Simulation summary

DFT-PBEsol gives the (11-20) surface of FePtSi4 in R-3m (5.7 Å film) (remark: doubtful) a mean distance to the nearest neighbour of 2.288 Å, a distance between the film's outermost nuclei of 3.905 Å and a shortest distance between two atoms of 2.256 Å.
DFT-PBE predicts that phosphorus incorporated on the sulfur sublattice in Co2CuS4 in Fd-3m, no. 227 (doped with 12.5% phosphorus) has a lattice constant a of 9.463 Å, a mean distance from the doped site to its 4 nearest neighbours of 2.264 Å and a change in volume per atom of -0.318 %.
DFT-PBE gives PdNa2As2 in Cmcm, no. 63 a formation energy of -0.44 eV per atom.
DFT (r2SCAN) gives an ordered In0.5Ga0.5(110) slab in Pm-3m, no. 221 (d_slab = 7.5 Å) a surface energy of 0.35 J/m².
WC gives an isolated sheet of TaS2 (+1% in-plane biaxial strain) a work function of 6.11 eV.
DFT-PBEsol predicts that a neutral hafnium monovacancy in ZrSi2-type HfGe2 (30 atoms per supercell) has a density of states within about 0.4 eV of the Fermi level of 0.271 states/eV per atom.
PBE+D3(BJ) predicts that an isolated sheet of CuCa2O2Br2 in I4/mmm, no. 139 (layer count 3) has a work function of 5.48 eV.
SevenNet-l3i5 (machine-learned potential) gives NbZr2Sr3O9 in P-3m1, no. 164 a highest zone-centre vibration of the computed cell of 768.3 cm⁻¹.